compound & symmetry & theory & result \\
\hline
Ti8CN2 & C2/m & DFT (r2SCAN) & ρ × λ (worst axis) 41.2 ×10⁻¹⁶ Ω m² \\
TiVRh2 & Amm2 & DFT (r2SCAN) & ρ × λ (worst axis) 26.2 ×10⁻¹⁶ Ω m² \\
CeNi$_{9}$Si$_{2}$ & I4$_{1}$/amd, #141 & DFT (r2SCAN) & ρ × λ (worst axis) 31.6 ×10⁻¹⁶ Ω m² \\
Al$_{2}$AuIr$_{2}$MnTi$_{2}$ & P$\bar{4}$m2, #115 & DFT (r2SCAN) & ρ × λ (worst axis) 22.0 ×10⁻¹⁶ Ω m² \\
FeS$_{6}$Ti$_{3}$ & R$\bar{3}$, #148 & DFT (r2SCAN) & ρ × λ (worst axis) 76.8 ×10⁻¹⁶ Ω m²; current spin polarization -20 % \\
AuIn2S & R-3m & DFT (r2SCAN) & ρ × λ (worst axis) 17.8 ×10⁻¹⁶ Ω m² \\
Ga$_{3}$IrV$_{12}$ & Pmmm, #47 & DFT (r2SCAN) & ρ × λ (worst axis) 19.1 ×10⁻¹⁶ Ω m² \\
HfRhSn & P$\bar{6}$2m, #189 & DFT (r2SCAN) & ρ × λ (worst axis) 317 ×10⁻¹⁶ Ω m² \\
Al$_{2}$MnU & Cmcm, #63 & DFT (r2SCAN) & ρ × λ (worst axis) 27.2 ×10⁻¹⁶ Ω m²; current spin polarization -5 % \\
Al$_{5}$Mg$_{2}$ & C2/c, #15 & DFT (r2SCAN) & ρ × λ (worst axis) 9.89 ×10⁻¹⁶ Ω m² \\
Hg$_{5}$Ra & P6/mmm, #191 & DFT (r2SCAN) & ρ × λ (worst axis) 28.3 ×10⁻¹⁶ Ω m² \\
Ag$_{2}$CoZn$_{5}$ & I4/mmm, #139 & DFT (r2SCAN) & ρ × λ (worst axis) 25.3 ×10⁻¹⁶ Ω m² \\
Cu$_{3}$LaPd$_{9}$ & C2/m, #12 & DFT (r2SCAN) & ρ × λ (worst axis) 19.5 ×10⁻¹⁶ Ω m² \\
C14 Laves phase Ru$_{2}$Zr & - & DFT (r2SCAN) & ρ × λ (worst axis) 17.6 ×10⁻¹⁶ Ω m² \\
Co$_{2}$NiPdTe$_{6}$ & R3, #146 & DFT (r2SCAN) & ρ × λ (worst axis) 24.7 ×10⁻¹⁶ Ω m²; current spin polarization 52 % \\
Ba$_{3}$Ca$_{4}$Mg & P4/mmm, #123 & DFT (r2SCAN) & ρ × λ (worst axis) 819 ×10⁻¹⁶ Ω m² \\
GeHf$_{4}$Ni & I422, #97 & DFT (r2SCAN) & ρ × λ (worst axis) 16.1 ×10⁻¹⁶ Ω m² \\
ordered CaMg$_{0.5}$Zn$_{3.5}$ & P$\bar{4}$m2, #115 & DFT (r2SCAN) & ρ × λ (worst axis) 12.5 ×10⁻¹⁶ Ω m² \\
Hf$_{4}$NbZn$_{5}$ & P4/mmm, #123 & DFT (r2SCAN) & ρ × λ (worst axis) 50.7 ×10⁻¹⁶ Ω m² \\
AgPd$_{4}$Pt & Fddd, #70 & DFT (r2SCAN) & ρ × λ (worst axis) 15.4 ×10⁻¹⁶ Ω m²; current spin polarization 17 % \\
B$_{2}$Fe$_{5}$Hf$_{2}$Ta & P4/mbm, #127 & DFT (r2SCAN) & ρ × λ (worst axis) 57.8 ×10⁻¹⁶ Ω m²; current spin polarization 2 % \\
La$_{8}$NS$_{3}$Te$_{3}$ & R$\bar{3}$m, #166 & r2SCAN+rVV10 & ρ × λ (worst axis) 129 ×10⁻¹⁶ Ω m²; current spin polarization -11 % \\
Ag$_{3}$LaMg$_{2}$ & P4/mmm, #123 & DFT (r2SCAN) & ρ × λ (worst axis) 17.8 ×10⁻¹⁶ Ω m² \\
K$_{3}$O$_{6}$Rb$_{2}$Te & C2/m, #12 & DFT (r2SCAN) & ρ × λ (worst axis) 150 ×10⁻¹⁶ Ω m²; current spin polarization -100 % \\